orthorhombic MgH2 (magnesium dihydride) (Pnma) | r²SCAN | EFG tensor eigenvalue V_zz for Mg 0.31 ×10²¹ V/m² | EFG asymmetry (Mg) 0.67 | Mg quadrupolar coupling constant C_Q (absolute value) 1.48 MHz | highest-frequency Mg NQR line 0.412 MHz
monoclinic FeO5Se2 (C2/c) | r²SCAN+U | EFG tensor eigenvalue V_zz for Fe 19.3 ×10²¹ V/m² | EFG asymmetry (Fe) 0.34 | EFG tensor eigenvalue V_zz for Se -36.9 ×10²¹ V/m² | EFG asymmetry (Se) 0.50